According to PBEsol, the band of the antisymmetric C-H stretch of CH3 bonded to C (one mode per cell) at the reacting site after the step Hf-O-H* + ZnEt2 → Hf-O-ZnEt* + C2H6 (earlier: HfCl4 binds at O-H and loses Cl as HCl, then H2O replaces the grafted group's Cl with OH, releasing HCl (three times)) on hydroxylated α-cristobalite SiO2(101) (single silanols, 4.9 OH/nm²) (1.6 nm² supercell) (remark: such values missed their lab check in r2SCAN+rVV10; another conformer than in r2SCAN+rVV10; the product may have lower forms) has a harmonic frequency of 3028 cm-1.
At the harmonic transition-state theory on r²SCAN+rVV10//rev-vdW-DF2 level, the MoCl4* → MoCl3* + Cl* elementary reaction on Si-terminated Mo3Si ((110) facet) with an Cl precoverage of 7.4 per nm² (1.35 nm² surface supercell) (remark: the same calculation in rev-vdW-DF2 missed its lab check on clean surfaces' barriers; the layer rearranges into a higher form than its reference, and a lower one may exist; any barrier to entering the layer is left out; may be too fast, as any rise to the separated fragments isn't counted) shows a decadic logarithm of the reactive sticking coefficient at 300 °C in the absence of blocking by the layer of -6.8.
At the RPBE level, a single Au adatom on Cu(110) under 1.5% of biaxial compression (remark: the same calculation in r2SCAN+rVV10 missed its lab check on metal adatoms) shows an adsorption energy relative to the free atom (negative = bound) of -2.827 eV.
According to HSE06-D3(BJ)//r²SCAN+rVV10 with a CCSD(T) cluster correction, the etch step (*N)2(*NH)SiH + HCl(g) → (*N)2(*NH)SiCl + H2(g) (HCl replacing H) on (0001) β-Si3N4 bearing 6.0 Si-H bonds and 6.0 NH groups per nm² (1.50 nm² supercell) (remark: not checked against measurements) has an initial-state adsorption energy E_ad (negative for binding) of -0.25 eV, a ΔE (separated reactants → separated products) of -0.94 eV, a reaction energy ΔE_r (free reactants to adsorbed products, desorption excluded) of -1.02 eV and an E_des of the gaseous product of 0.08 eV.
According to HSE06-D3(BJ)//r²SCAN+rVV10, the etch step *OH + *OH → *O + H2O(g) (H2O forming from OH and a neighbouring OH; once the site has reacted with 2 HBr) on clean monoclinic ZrO2(001) surface (surface unit cell of 1.07 nm²) (remark: not checked against measurements; a higher saddle may lie on the way; the initial surface may have a lower form; the saddle covers only a later part of the step; the surface is metastable, as it has a lower form) has a transition-state energy relative to the initial state of the path of 0.16 eV and an effective activation energy E_a,eff (largest uphill climb from any state to a later one, desorption included) of 1.36 eV.
According to spin-polarized r²SCAN+rVV10 on geometries relaxed without spin, a short-circuited Pt(001)/BaTiO3(001)/Pt(001) capacitor with a tetragonal P4mm film (17 cation planes thick, ending in TiO2, fcc Pt strained to fit the film, abrupt single-domain model, with Hf in place of all the outermost cations at its top interface, polarized toward the top interface, reached by spontaneous reversal from the opposite polarity) (remark: the same calculation in HSE06 missed its lab check) has an n-type Schottky barrier with polarisation pointing away from the interface of 0.40 eV, an E_C − E_F at the interface that the polarisation points towards of 0.58 eV, an E_F − E_V at the interface that the polarisation points away from of 1.83 eV and a hole barrier height for polarization directed toward the interface of 1.65 eV.
According to TASK, missing O atom with N added, near the boundary of amorphous SiO2 on amorphous InGaZnO4 (5.6 Å deep in a-SiO2, measured from interface 1) (remark: one site in one model; includes a wider rearrangement of the stack; an unsure charge correction; the same calculation in HSE06 missed its lab check) has a thermodynamic transition level ε(+3/+2) relative to the valence band maximum of amorphous InGaZnO4 of 0.46 eV.
According to ωB97M-V/C-PCM//B3LYP-D4, the aqueous cleavage of the Ge-Si bond of GeH(OH)2-SiH3 (a cluster model of SiGe) by NH2O⁻ (3 further explicit waters, etchant at 1 mol/L, associative path) (remark: this method missed its lab check) has a Gibbs free energy of the reactant complex relative to the separated reactants at 25 °C of -12.5 kJ/mol, a ΔG at 25 °C from the separated reactants to the first transition state (Ge–O bond formation with hydrogen transfer) of 13.5 kJ/mol, a Gibbs energy change from the separated reactants to the first intermediate (adduct) at 25 °C of -2.9 kJ/mol, a Gibbs energy of the Ge–Si cleavage transition state (TS2) at 25 °C measured from the reactants at infinite separation of 67.8 kJ/mol, a free energy of intermediate 2, with the bond cleaved and a new group on the centre, relative to the isolated reactants at 25 °C of 52.5 kJ/mol and a G(TS3, H transfer) − G(isolated reactants) at 25 °C of 66.3 kJ/mol.